LDA predicts that Sn substituting for Al (site 2 of 2) in ScGa3Al2N6 (P3m1) (16.7% Sn) (remark: doubtful) has a net spin moment of the cell of 0.217 μB and a largest spin moment on one atom of 0.058 μB.
PBE gives the (110) facet of fcc cobalt (11.0 Å film) a net magnetic moment of 1.71 μB per atom.